transition-state theory on r²SCAN+rVV10 (no better than guessing on published processes) run on bare W(110) versus amorphous SiO2 with 4.1 OH per nm², initial uptake of (cyclopentadienyl)tris(dimethylamido)hafnium after the inhibitor C6H6 (100 Pa; a layer with a one-molecule gap in each cell wherever it stays), precursor at 10 Pa (remark: this method missed its lab check on sticking probabilities; first steps on ideal surfaces, not a film's selectivity; one patch of a glass that a learned potential made; the slab has a lower form; this approach missed its lab check on selectivity; uptake on W(110) is rough) finished: log10 of the uptake rate on W(110) over that on SiO2 (150 °C) = 0.0, log10 of the uptake rate on W(110) over that on SiO2 (350 °C) = -4.0